LaPt4Zn2Al in R-3m, neutral Pt-on-La antisite, 32-atom cell | HSEsol | average DOS within approximately ±0.4 eV of the Fermi level: 0.340 states/eV per atom
orthorhombic Au6Ag5Cu in Immm, #71, neutral Au self-interstitial (Au_i), 36-atom cell, from the pure elements | MACE-MPA-0 (machine-learned potential) | formation energy: 1.96 eV
tetragonal Ba2Pd4ZnAs3 in P-4m2, #115, neutral Zn-on-As antisite defect (Zn_As) (4-fold site), 30-atom cell | DFT-PBEsol | average DOS within approximately ±0.4 eV of the Fermi level: 0.522 states/eV per atom
monoclinic In4Ga2SbP5 in C2, #5 | DFT-PBEsol | harmonic average of the effective mass of holes over crystal directions: 0.089 m_e | E_mix (ref. In2GaP3 and In2GaSb3, both P-4m2): 28.34 meV/atom
trigonal NbW6CN6 in P3m1, #156, As atom occupying a N lattice site (As_N) (site 4 of 6), 4.17% As | BEEF-vdW (remark: doubtful: the cells may differ in a second way, such as a distortion that only some of them made, so their differences needn't come from the stated change) | average DOS within approximately ±0.4 eV of the Fermi level: 0.396 states/eV per atom
tetragonal Ti2VC3 (100) surface in I4/mmm, #139, 7.5 Å film | DFT-r2SCAN | average DOS within approximately ±0.2 eV of the Fermi level: 0.336 states/eV per atom
tetragonal TiWNiCu in P4mm, #99, Zr atom occupying a Ti lattice site (Zr_Ti), 25% Zr | DFT-r2SCAN | average DOS within approximately ±0.4 eV of the Fermi level: 0.795 states/eV per atom | spin polarization ratio near the Fermi energy: 5.74 %
Zr6N5O in C2/m | DFT-r2SCAN | D_calc: 7.250 g cm⁻³ | mean nearest-neighbour (NN) spacing: 2.251 Å | a: 5.622 Å | b-axis lattice constant: 9.748 Å | c-axis length: 5.616 Å | lattice parameter β (conventional cell): 109.5 °
rhombohedral Co3Ga4 in R-3m, #166 | DFT-PBEsol | a: 3.998 Å | c-axis length: 19.22 Å
tetragonal Sc2ZrAl5 in I4/mmm, #139, neutral Zr self-interstitial (Zr_i), 32-atom cell, from the pure elements | DFT-HSE06 (remark: doubtful: it includes the strain energy of another functional's geometry) | formation energy: 2.64 eV
orthorhombic In4GaP4Sb (010) surface in Imm2, #44, 4.2 Å film | TM | CBM depth below vacuum: 3.92 eV
UGeTe in I4/mmm, (100) surface, 8.1 Å film | MACE-MPA-0 (machine-learned potential) | E_surf: 0.95 J/m2
Ca2La2Ru in P2/m, Fe substituting for Ru, 1 in 6 | DFT-r2SCAN (remark: doubtful: the cells may differ in a second way, such as a distortion that only some of them made, so their differences needn't come from the stated change) | ΔE_sub: 1.62 eV
orthorhombic TaTe5 in Cmcm, #63, isolated sheet, 1 layer | r2SCAN+D3(BJ) | cleaving energy: 0.33 J/m2
triclinic Rb2As2SSe3 in P1, #1, Sn atom occupying an As lattice site (Sn_As) (site 1 of 2), 1 in 8 | r2SCAN50 (remark: doubtful) | calculated widest DOS gap near the Fermi level E_F: 3.528 eV
monoclinic SrCu3 in C2/m, #12, neutral Cu monovacancy (V_Cu) (site 4 of 4), 36-atom cell | DFT-HSE06 | average DOS within approximately ±0.4 eV of the Fermi level: 0.364 states/eV per atom
cubic YIn3N4 in Pm-3m, #221, neutral Y monovacancy (V_Y), 32-atom cell, from the pure elements | PET-OMAD-S (machine-learned potential) | formation energy: 9.57 eV
Mg2La3Al7 in R-3m, In substituting for Al (7-fold site), 1 in 28 | DFT-PBEsol | ΔE_sub: 0.00 eV
monoclinic Sr2AuCu in P21/m, #11, Na atom occupying a Sr lattice site (Na_Sr) (next to 3 Au and 4 Cu), 1 in 16 | WC (remark: doubtful: it includes the strain energy of another functional's geometry) | ΔE_sub: 0.89 eV
tetragonal Ba2Mn2Al5In in I4/mmm, #139 | DFT-HSE06 | speed of sound (shear waves, polycrystal): 3.271 km s⁻¹ | Debye temperature (elastic): 385.3 K
monoclinic Zr4Zn2In5 in P2/m, #10 | DFT-PBEsol | bulk modulus: 101 GPa
hexagonal CaIrO3 in P6322, #182, S atom occupying an O lattice site (S_O), 1 in 18 | DFT-PBEsol | average DOS within approximately ±0.4 eV of the Fermi level: 0.411 states/eV per atom
monoclinic K2HOCl (100) surface in P21/m, #11, 12.1 Å film | DFT-HSE06 | ionization potential: 5.53 eV
Ag7Sn in Immm | DFT-PBEsol | a: 5.808 Å | b-axis lattice constant: 5.818 Å | c-axis length: 8.206 Å | D_calc: 10.47 g cm⁻³ | mean nearest-neighbour (NN) spacing: 2.904 Å | mean interatomic distance between tin and its 12 nearest neighbouring atoms: 2.905 Å
orthorhombic La2Ir2Ni in Immm, #71 | DFT (LDA) (remark: doubtful: it includes the strain energy of another functional's geometry) | formation energy: -0.54 eV/atom
orthorhombic Y6CoCu5 in Immm, #71 | MACE-MPA-0 (machine-learned potential) | minimum optical phonon frequency ω_min at the Γ point (imaginary modes negative): 43.53 cm-1
LaY2InO in P4/mmm, neutral O vacancy, 30-atom cell, from the pure elements | SevenNet-l3i5 (machine-learned potential) | formation energy: 5.80 eV
rhombohedral Bi2Se3 in R-3m, Sc substituting for Bi, 12.5% Sc | DFT (LDA) | calculated widest DOS gap near the Fermi level E_F: 0.669 eV | calculated gap between the highest occupied and lowest unoccupied levels: 0.669 eV [observed: undoped Bi2Se3 (rhombohedral, R-3m): band gap 0.3 eV (single crystal)]
Ba4Au3Zn in Pmm2, neutral Au-on-Zn antisite, 32-atom cell | AM05 | average DOS within approximately ±0.4 eV of the Fermi level: 0.660 states/eV per atom
tetragonal Ca3Pd2Au (110) surface in P4/mmm, #123, 9.9 Å film | r2SCAN+SOC (remark: doubtful) | average DOS within approximately ±0.2 eV of the Fermi level: 0.316 states/eV per atom
PbGeTeO6 in P312, (11-20) surface, 5.1 Å film | DFT-r2SCAN | E_surf: 0.80 J/m2
tetragonal ScZr4N5 (110) surface in I4/m, #87, 20.3 Å film | TASK | average DOS within approximately ±0.2 eV of the Fermi level: 0.243 states/eV per atom